First-principles data

quartz (SiO2) (P3_221), complex of a F interstitial and a H interstitial, charge +1, spin 1/2, about C1 symmetry, nucleus: O with 2 Si at 1.60 to 1.63 Å, 2.45 Å from the atom with the most spin; r2SCAN on HSE06 geometries (remark: HSE06, which gave the structure, may spread the hole too far; in a test radical the isotropic part was over 25% off the all-electron value); isotropic ¹⁷O HFCC -5.07 MHz; axial component of the ¹⁷O hyperfine tensor, (A∥ − A_iso)/2 -14.4 MHz
monoclinic HfO2 (P2_1/c), P atom occupying an O lattice site, charge 0, spin 1/2, on the O site with 3 Hf at a mean 2.08 Å, about C1 symmetry, nucleus: O with 3 Hf at 2.02 to 2.25 Å, 2.63 Å from the atom with the most spin; DD-PBE0 on HSE06 geometries (remark: this charge is never the stable one); isotropic ¹⁷O HFCC -16.4 MHz; axial component of the ¹⁷O hyperfine tensor, (A∥ − A_iso)/2 -10.1 MHz; electric quadrupole interaction constant eQV_zz/h of O-17 0.73 MHz; N↑ − N↓ in the atom's Voronoi cell 0.063 electrons